MoNb₃S₆ in P6₃22 / DFT (r2SCAN) / minimum molybdenum–sulfur bond distance d_min 2.44 Å / minimum niobium–sulfur bond distance d_min 2.48 Å
Y4N2Se2S in C2/m / DFT (r2SCAN) / minimum yttrium–nitrogen bond distance d_min 2.14 Å / minimum yttrium–sulfur bond distance d_min 2.82 Å / minimum yttrium–selenium bond distance d_min 2.84 Å
CuFrS₄Sm₂ in Cmcm / r²SCAN+rVV10 / minimum copper–sulfur bond distance d_min 2.34 Å / minimum samarium–sulfur bond distance d_min 2.74 Å / minimum francium–sulfur bond distance d_min 3.39 Å
Cu₃S₂Se₂Sn in C2 / DFT (r2SCAN) / minimum copper–sulfur bond distance d_min 2.27 Å / minimum copper–selenium bond distance d_min 2.41 Å / minimum tin–sulfur bond distance d_min 2.46 Å